With r²SCAN, we obtain for slip by 1/2[1-10] on (111) in ZnS [F-43m] (in the shuffle set, under 2% compressive biaxial strain in the plane) a length of the slip vector, b of 3.735 Å.

With r²SCAN, we obtain for 1/6[11-2](111) slip in cubic ZnSe [F-43m] (glide set, biaxially stretched by 2% parallel to the slip plane) a length of the slip vector, b of 2.360 Å.

Calculations on 1/2[11-1](112) slip in tetragonal TiAl3 [I4/mmm] (cut between adjacent atomic planes with a spacing of 2.29 Å) with r²SCAN yield a length of the slip vector, b of 5.063 Å.

Calculations on 1/6[11-2](111) slip in cubic AlAs [F-43m] (glide-set plane) with r²SCAN yield a length of the slip vector, b of 2.318 Å.

With r²SCAN, we obtain for 1/2[1-11](110) slip in tetragonal CuAl2 [I4/mcm] (cut between adjacent atomic planes with a spacing of 1.35 Å) a length of the slip vector, b of 4.875 Å.

With r²SCAN, we obtain for 1/3[2-1-10](01-10) slip in hexagonal TaSi2 [P6222] (cut between adjacent atomic planes with a spacing of 0.66 Å) a length of the slip vector, b of 4.776 Å.

With r²SCAN, we obtain for slip by 1/6[11-2] on (111) in Pd [Fm-3m] a length of the slip vector, b of 1.596 Å.

With r²SCAN, we obtain for 1/3[1-100](0001) slip in hexagonal Sc [P63/mmc] a length of the slip vector, b of 1.922 Å.

With r²SCAN, we obtain for slip by 1/3[1-100] on (0001) in Ge [P63/mmc] (in the glide set) a length of the slip vector, b of 2.308 Å.

Calculations on slip by [001] on (110) in CoAl [Pm-3m] (under 2% tensile biaxial strain in the plane) with r²SCAN yield a length of the slip vector, b of 2.880 Å.

With r²SCAN, we obtain for 1/3[-12-10](10-10) slip in hexagonal InN [P63mc] (narrowly spaced planes, interplanar spacing 1.02 Å) a length of the slip vector, b of 3.548 Å.

Calculations on 1/6[11-2](111) slip in cubic BeTe [F-43m] (glide-set plane) with r²SCAN yield a length of the slip vector, b of 2.310 Å.

Calculations on 1/3[-12-10](10-11) slip in hexagonal Re [P63/mmc] with r²SCAN yield a length of the slip vector, b of 2.759 Å.

Calculations on slip along [001] on the (110) plane of cubic RuAl [Pm-3m] (ε_⊥ = −3% (tension positive), energies as enthalpies at the resulting constant normal stress) with r²SCAN yield a length of the slip vector, b of 2.983 Å.

With r²SCAN, we obtain for 1/2[110](001) slip in cubic Au [Fm-3m] a length of the slip vector, b of 2.916 Å.

Calculations on 1/6[11-2](111) slip in cubic InP [F-43m] (glide set, p-type, free carriers 10×10²⁰ /cm³) with r²SCAN yield a length of the slip vector, b of 2.412 Å.